{"compound": "Ti₂SnS₆", "space_group": "P3̄m1", "method": "r2SCAN+rVV10", "average electron effective mass [m0]": 0.77}
{"compound": "NaLaTl2I6", "space_group": "R3", "method": "LDA+U", "remark": "doubtful", "average electron effective mass [m0]": 8.58}
{"compound": "ScHfNO₂", "space_group": "I2₁2₁2₁", "system": "(001) plane strained biaxially by +2%, remaining dimensions unchanged", "method": "HSE", "average electron effective mass [m0]": 0.63}
{"compound": "Li₃Ba₂SrAsSb₂", "space_group": "Amm2", "method": "DFT-LDA", "average electron effective mass [m0]": 0.30}
{"compound": "InAl3P2SbAs", "space_group": "Cm", "system": "+2% biaxial strain in the (100) plane, other dimensions held", "method": "HSE", "average electron effective mass [m0]": 0.15}
{"compound": "Ag6AsPO8", "space_group": "R3", "system": "-1.5% biaxial strain in the (10-10) plane", "method": "GGA-PBEsol", "average electron effective mass [m0]": 0.77}
{"compound": "NaBaAgGeS₄", "space_group": "I4̄", "system": "using the NaBaAgSnS₄ cell parameters", "method": "GGA-PBEsol", "average electron effective mass [m0]": 0.27}
{"compound": "Ag₄SeF₂", "space_group": "I4/mmm", "method": "HLE17", "average electron effective mass [m0]": 0.41}
{"compound": "Ge₂SnSiO₈", "space_group": "Imm2", "method": "GGA-PBEsol", "average electron effective mass [m0]": 0.25}
{"compound": "silver tetracyanoborate", "space_group": "P4̄3m", "system": "under an applied pressure of 1.5 GPa", "method": "GLLB-SC", "remark": "doubtful: the differences between the cells may be largely numerical noise or rounding", "average electron effective mass [m0]": 3.08}
{"compound": "K₃BAs₂", "space_group": "C2/c", "method": "rSCAN", "average electron effective mass [m0]": 0.58}
{"compound": "Sc2SnTeSe4", "space_group": "P1", "method": "r²SCAN", "remark": "doubtful", "average electron effective mass [m0]": 0.77}
{"compound": "Zr₃PtS₆Se₂", "space_group": "P3m1", "method": "rev-vdW-DF2", "remark": "doubtful: the gap is so narrow that the bands may be inverted", "average electron effective mass [m0]": 0.55}
{"compound": "Sc₃GaAl₃N₇", "space_group": "R3m", "system": "+2% uniaxial strain parallel to [11̄00]", "method": "r²SCAN", "remark": "doubtful", "average electron effective mass [m0]": 0.47}
{"compound": "NaAg₃HfTe₄", "space_group": "P4̄3m", "system": "+0.8% uniaxial strain parallel to [001]", "method": "r²SCAN", "average electron effective mass [m0]": 1.94}
{"compound": "trigonal elemental selenium", "space_group": "P3₁21", "system": "[112̄0], [0001] shear strain component = +3%", "method": "mBJ", "average electron effective mass [m0]": 0.43}